Calculated properties

Calculations on Rb$_{2}$CdF$_{2}$I$_{2}$ in I4/mmm with rev-vdW-DF2 yield a volume of 29 Å^3/atom.
Calculations on Sr$_{4}$SbBiO in I4mm with r2SCAN-L yield a volume of 31 Å^3/atom.
Calculations on Ta3NbCr8 in P-4m2 with r2SCAN meta-GGA yield a lattice constant a of 4.875 Å, a lattice parameter c of 6.908 Å, a density of 10.64 g/cm³ and a mean NN distance of 2.574 Å.
With r2SCAN meta-GGA, we obtain for cesium hexafluoroosmate(V) in R$\bar{3}$ (+3% uniaxial strain along [1-100]) a largest on-site spin moment of 1.675 μB, an E$_{strained}$ − E$_{unstrained}$ of 1.133 meV per atom and a uniaxial stress σ (positive in tension) of 0.637 GPa.
Calculations on K$_{2}$YBiSeS$_{3}$ in Pm with DFT (PBEsol) yield a mean high-frequency relative permittivity of 6.315 and a long-wavelength refractive index n$_{∞}$ averaged over polarisation directions of 2.513.
With r2SCAN meta-GGA, we obtain for Si$_{2}$SSe$_{3}$ in C2 a calculated bandgap of 2.9 eV.
With GLLB-SC, we obtain for MgCdHgZnSe$_{4}$ in Pm an electron effective mass m* of 0.12 mₑ.
Calculations on Ba4SbCl5 in Immm with HSE06 hybrid DFT yield a directionally averaged hole effective mass (harmonic mean) of 0.696 mₑ.